ZrFe4Ni (space group F-43m) by DFT (r2SCAN) => log moment slope with log volume 0.79, hydrostatic bulk modulus 162 GPa
Ca3Ni2In3 (space group C2/m) by DFT (r2SCAN) => permittivity at 633 nm (ε1) -5.9, permittivity at 633 nm (ε2) 13
C12H15ClN4O3 (space group P-1) by r2SCAN+rVV10 shifted to the HSE06 gap => refractive index at long wavelengths 1.92, electronic permittivity 3.69, refractive index at 589 nm 2.12, birefringence at long wavelengths 0.753, birefringence at 589 nm 1.114, onset of direct absorption at 1 per μm 2.65 eV
Ag2CuGeS4 (space group Pmn21) by DFT (r2SCAN) => electrons per atom (filled shells, Ge 4p) 2.2, electrons per atom (filled shells, S 3p) 4.7, band centre from the Fermi level (filled shells, S 3p) -3.33 eV
TlBa2PuF8 (space group I-4m2) by DFT (r2SCAN) => net moment 0.00 μB/atom
Ru2YbO6 (space group P-31m), 99Ru Mössbauer spectroscopy by DFT (r2SCAN) => isomer shift against Ru metal (Ru) -0.09 mm/s, quadrupole coupling (Ru) -0.23 mm/s, field gradient Vzz (Ru) -3.01 ×10²¹ V/m², field gradient's asymmetry (Ru) 0.27
Al2Cu4MnSc (space group P4/mmm) by DFT (r2SCAN) => magnetisation 0.39 T, spin polarisation at Fermi level -5 %
CrZnBi2O6 (space group P1) by r2SCAN+U => other spins edge below the valence band top 0.60 eV, other spins edge above the conduction band bottom 1.61 eV
GaPtPdBa (space group R3m) by DFT (r2SCAN) => mean Bader charge (Ba) 1.29 e, mean Bader charge (Pd) -0.60 e, mean Bader charge (Pt) -1.09 e, mean Bader charge (Ga) 0.41 e
Zn2RuLa2 (space group C2/m) by DFT (r2SCAN) => bulk modulus 56 GPa
HgCdTe2 (space group Pmn21) by GW (G₀W₀@r2SCAN) => calculated band gap 0.67 eV
NdGa2 (space group P6/mmm) by DFT (r2SCAN) => field gradient Vzz (Ga) 0.42 ×10²¹ V/m², field gradient's asymmetry (Ga) 0.00, quadrupole coupling size (Ga) 1.75 MHz, highest NQR line (Ga) 0.873 MHz